First-principles data

Q: What does r2SCAN+rVV10 give for gibbsite ATH?
A: The second-order elastic constant C46 is -1.3 GPa.